[scalar-relativistic r2SCAN] single gas-phase pair of neutral Y and Ta atoms, positive sign corresponds to δ+ on Ta, lowest electronic state obtained: dipole moment with the atoms 0.8 Å apart = -1.11 D, dipole moment with the atoms 0.9 Å apart = -0.57 D, dipole moment with the atoms 1 Å apart = -0.36 D, dipole moment with the atoms 1.1 Å apart = -0.39 D, dipole moment with the atoms 1.2 Å apart = -0.40 D, dipole moment with the atoms 1.3 Å apart = -0.41 D
[r2SCAN molecular dynamics] bare monoclinic HfO2(-111), one impact of a neutral 35 eV Ar atom, incident along the normal, aimed at a point 0.1 Å from the middle of the widest gap between the top atoms, on a line that passes 0.30 Å from O 2.0 Å below the top and 1.78 Å from Hf 1.5 Å below the top, slab at 0 K (remark: one trajectory, not a mean): total kinetic energy of the atoms remaining at the end of the 222 fs trajectory = 10.57 eV, change in potential energy ΔU at the end of the trajectory, t = 222 fs = 16.46 eV, heat carried away to the surrounding material via damping during the entire 222 fs simulation = 3.93 eV
[one-shot HSE06 on r2SCAN+rVV10 orbitals and geometries] 7-cation-layer free-standing (100) slab of NaCl-type MgO (Fm-3m), 3×3 cell, bare, doped with 1 Ca for Mg per 79 Å² cell, dopants in the outermost cation layer (remark: not checked against measurements; the k-mesh can miss a band edge): ionization potential (IP) at the face nearest the dopants = 5.85 eV, ionization energy I of the face farther from the dopants = 6.25 eV, E_vac − E_CBM at the surface near the dopants = 1.02 eV, electron affinity of the far surface = 1.41 eV, calculated electronic band gap (counting any surface states) = 4.8 eV
[harmonic transition-state theory on rev-vdW-DF2] Langmuir–Hinshelwood step cyclo[C(CH(CH3)2)CHCHC(CH2)CHCH](a) + O(a) → cyclo[C(C(CH3)2)CHCHC(CH2)CHCH](a) + OH(a) over Ru(0001) (remark: this method missed its lab check on barriers): log10 k_fwd (s⁻¹ per site, unit coverages) at 200 °C = -3.2, log10 k_fwd (s⁻¹ per site, unit coverages) at 300 °C = -0.3, log10 k_fwd (s⁻¹ per site, unit coverages) at 400 °C = 1.7, log10 of the reverse rate constant in s⁻¹ at 300 °C, per site at unit coverages = 3.4
[LC-ωPBE-D3(BJ)/SMD//B3LYP-D4] rupture of the Si–O bond of Si(OSiH3)(OH)2-OSiH3 (a molecular model of SiO2) by F⁻-assisted water attack in aqueous medium, explicit solvation by 3 further H2O, 1 mol dm⁻³ etchant, by an associative mechanism (remark: this method missed its lab check): reactant-complex free energy at 25 °C, referenced to the free reactants = 14.0 kJ/mol, ΔG‡(TS1) vs. separated reactants (Si–O formation, 25 °C) = 65.8 kJ/mol, Gibbs free energy at 25 °C of adduct intermediate Int1 referenced to the infinitely separated reactants = 60.3 kJ/mol, ΔG of TS2 vs. separated reactants (H transfer, 25 °C) = 63.4 kJ/mol, ΔG(separated reactants → adduct Int2) at 25 °C = 56.6 kJ/mol, Gibbs free energy of TS3 (H transfer) relative to the separated reactants at 25 °C = 70.3 kJ/mol
[ωB97M-V/SMD//B3LYP-D4] aqueous Ge–O cleavage reaction between NH2OH (reacting at its O site) and Ge(OH)3-OGe(OH)3 (a molecular model of GeO2), explicit solvation by 3 further H2O, 1 mol dm⁻³ etchant, associative mechanism as an alternative to the lowest route found (remark: this method missed its lab check): free energy of activation ΔG_act (25 °C, max. rise from reactants or any prior minimum) = 59.1 kJ/mol
[DD-PBE0 on HSE06 geometries] indium gallium zinc oxide InGaZnO4 (P2/m), N_{i}, Ga and Zn ordered in rows, charge +1, spin 1, about Cs symmetry, nucleus: O with 2 Ga at 1.87 to 2.06 Å and 2 Zn at 1.98 to 1.99 Å, 3.57 Å from the atom with the most spin (remark: this charge is never the stable one): a_iso(¹⁷O) = -3.26 MHz, ¹⁷O anisotropic hfi parameter (A∥ − a)/2 = -1.26 MHz, ¹⁷O quadrupolar coupling constant CQ = -2.56 MHz, N↑ − N↓ in the atom's Voronoi cell = 0.015 electrons
[r2SCAN] P segregated at the Σ9 (114)[1-10] symmetric tilt grain boundary in bcc Mo, one segregated atom for every 0.84 nm² of boundary (remark: only its sign was checked against measurements): Rice-Wang change in cleavage work per impurity atom (negative when embrittling), impurity at its minimum-energy site on either cleaved surface = -1.06 eV, change in the Griffith work of interfacial separation due to the solute (most stable site on either fracture surface) = -0.20 J m-2
[r2SCAN+rVV10] slab model of the monoclinic Hf0.5Zr0.5O2 (001) surface (P21/c, free-standing, 6 cation layers), alternate-plane Hf/Zr ordering, 1 O_ads (peroxo) per 27 Å² on each side (remark: not checked against measurements): cation interlayer distance d_1,2, counted from the higher-vacuum-level face = 2.625 angstrom, cation interlayer distance d_2,3, counted from the higher-vacuum-level face = 2.625 angstrom, cation interlayer distance d_3,4, counted from the higher-vacuum-level face = 2.627 angstrom, cation interlayer distance d_4,5, counted from the higher-vacuum-level face = 2.635 angstrom, cation interlayer distance d_5,6, counted from the higher-vacuum-level face = 2.624 angstrom
[r2SCAN] Co substituting for Si at the coincidence interface of Si-terminated CoSi2(111) with N-terminated WC-type TaN(0001), most stable site, one antisite atom per 0.86 nm², matched at 7:12 surface cells, rotated by 10.9°, TaN strained by -2.2% and -2.2% (remark: an idealized interface, with no sites tried inside the TaN; a lower structure may exist; the clean interface may be only metastable): d_min(Co-Si) at the antisite atom = 2.28 angstrom, nearest-neighbour Co-Co distance of the antisite atom = 2.48 angstrom, Bader charge on the Co antisite atom = -0.27 e, Hirshfeld atomic magnetic moment of the Co antisite atom = 0.60 Bohr magnetons, Voronoi cell volume of the Co antisite atom = 11.0 Å^3
[r2SCAN] titanium nitride TiN (Fm-3m), interstitial Ar (Ar_{i}) diffusion, between jumps Ar replaces a lattice N and forces it out, taken at the rate-limiting saddle for 3D migration, where Ar adjoins 4 N and 4 Ti and host N lies off the regular sites: nearest Ar–N separation = 2.09 angstrom, nearest Ar–Ti separation = 2.17 angstrom, off-centre distance of argon from the closest ideal nitrogen site (vacated) = 1.30 angstrom
[HSE06 on r2SCAN geometries] a-InZnO (In:Zn = 1:1), In atom (bonded to 6 O at 2.10 to 2.28 Å), no defects, quench #1 (remark: such values missed their lab check, which had only other elements; a learned potential made the glass; the sign means little, as η is near 1): ¹¹⁵In quadrupolar coupling constant C_Q = 188 MHz
[ωB97M-V/SMD//B3LYP-D4] second transition state in the aqueous cleavage of the Si-O bond of SiH(OH)2-OSiH3 (a cluster model of hydrogen silsesquioxane) by HF2⁻, 3 further explicit waters, etchant at 1 mol/L, associative path; at this point: Si-O breaks and H transfer: Wiberg bond index of the Si–O bond to the leaving group = 0.37, partial charge on the central Si from IAO population analysis = 1.67 e, intrinsic atomic orbital (IAO) charge of the departing oxygen = -0.94 e
[transition-state theory on HSE06-D3(BJ)//r2SCAN+rVV10] β-Si3N4(0001) with 6.0 OH and 6.0 NH per nm², carrying the product of O-H* + Ru(tmm)(CO)3 → O-Ru(CO)3(tmm·H)*, H2 adsorbed, supercell area of 1.50 nm² (remark: not checked against measurements; the slab has a lower form): activation energy for molecular desorption from the Arrhenius equation at 250 °C = 0.00 eV, log10 of the rate constant for non-dissociative desorption in s⁻¹ at 150 °C = 12.7, log10 of the rate constant for non-dissociative desorption in s⁻¹ at 250 °C = 12.7, log10 of the rate constant for non-dissociative desorption in s⁻¹ at 350 °C = 12.7, log10 of the rate constant for non-dissociative desorption in s⁻¹ at 450 °C = 12.7
[r2SCAN+rVV10] FSG dielectric (SiOF) with [F] = 7 at.% (Si36F8O68), reaction Si-F + HF → Si-F + HF of one molecule with one Si-F bond, at one 1.58 Å bond picked for a low transition state, with the attacked Si bonded to F at 1.58, O at 1.60, O at 1.61 and O at 1.61 Å, and the leaving F to Si at 1.58 Å, the 2nd of 2 such, in the product (remark: the glass is a bond-switching model): internuclear distance r between the attacked silicon and the fluorine of the attacking molecule = 1.58 angstrom
[r2SCAN molecular dynamics] Br-terminated Si(100)-(2×1) (one Br per dimer atom), one impact of a neutral 15 eV Ar atom, incident along the normal, on a line that passes 0.93 Å from Br 2.1 Å above the top and 0.70 Å from Si at the top, slab at 0 K, depths below the host's highest atom, negative above it (remark: one trajectory, not a mean): kinetic energy carried by the projectile 51 fs into the trajectory = 5.82 eV, kinetic energy carried by the projectile 63.3 fs into the trajectory = 5.61 eV, kinetic energy carried by the projectile 76 fs into the trajectory = 4.83 eV, kinetic energy carried by the projectile 90.4 fs into the trajectory = 2.91 eV, kinetic energy carried by the projectile 123.4 fs into the trajectory = 3.69 eV, kinetic energy carried by the projectile 138.4 fs into the trajectory = 3.72 eV
[ωB97X-D3(BJ)] gaseous NC4H8, name: the neutral radical of the pyrrolidino ligand: zero-point vibrational energy = 3.161 eV
[RPBE//rev-vdW-DF2] CH* on B-precovered Ir(111), 23.3 B nm⁻², A = 1.03 nm² (remark: the same calculation in rev-vdW-DF2 missed its lab check on clean surfaces; the surface itself rearranges; the layer rearranges into a lower form than its reference; the search may have missed a lower arrangement of the layer): formation energy relative to CH4(g) and H2(g) = 0.15 eV, coverage-induced change in adsorption energy from the clean surface (positive if weaker) = -0.67 eV
[HSE06] silicon vacancy (V_Si) in the vicinity of the Si(001)-HfO2 interface, 0.3 Å into the Si from interface 1, the upper (001) face of Si against HfO2, at a site bonded to 2 O + 2 Si (remark: one site in one model; one charge is only metastable; includes a wider rearrangement of the stack; not converged with the cell's size; this method missed its lab check; includes rebonding): defect level for the vertical transition from charge -3 to -2, measured from the silicon valence band edge = 1.19 eV, relaxation energy after the vertical transition from charge -3 to -2 = 0.38 eV, mass-weighted distortion ΔQ (-2/-3) = 14.7 amu^½ Å
[r2SCAN+rVV10//rev-vdW-DF2] SiH2F(ads) → SiH2(ads) + F(ads) on CoSi(100) with mixed Co/Si termination (remark: the same calculation in rev-vdW-DF2 missed its lab check; the slab's lower magnetic state isn't used): transition-state energy relative to the adsorbed reactant = 0.54 eV
[RPBE] Ta (Im-3m), under uniaxial strain perpendicular to (110), in-plane lattice parameters fixed: true axial stress σt under 1.2% tensile strain = 3.20 GPa, true axial stress σt under 3% tensile strain = 7.70 GPa, true axial stress σt under 6% tensile strain = 13.9 GPa
[rev-vdW-DF2] reaction Cu(iPr-amd)* + O* → Cu* + CH3CH(CH3)NC(CH3)(O)NCH(CH3)CH3* on Cu(111), iPr-amd: N,N'-diisopropylacetamidinate (remark: this method missed its lab check): activation energy relative to the separately adsorbed reactants = 1.64 eV
[r2SCAN on HSE06 geometries] bixbyite In2O3 (Ia-3), Na on In's site, charge -1, spin 1/2, on the In site with 6 O at a mean 2.18 Å, about C1 symmetry, nucleus: O with 4 In at 2.17 to 2.24 Å, 2.68 Å from the atom with the most spin (remark: this charge is never the stable one; in a test radical the isotropic part was over 25% off the all-electron value): a_iso(¹⁷O) = -7.38 MHz, ¹⁷O anisotropic hfi parameter (A∥ − a)/2 = -13.6 MHz
[r2SCAN+rVV10] H/Si0.5Ge0.5(100)-(2×1) at a coverage of one H on each dimer atom, etch step (*GeH)(*Si)2SiH + H2O(g) → (*GeH)(*Si)SiH(OH) + *SiH (H2O breaking the Si-Si back bond), target Si bound before the step to H at 1.49 Å, Ge at 2.46 Å and two Si neighbours at 2.35 and 2.36 Å, 2.36 Å bond severed, in-plane cell area 1.22 nm² (remark: one random arrangement of the alloy): r(Si–O) (newly formed bond, product) = 1.66 angstrom, r(Si–H) (newly formed bond, product) = 1.49 angstrom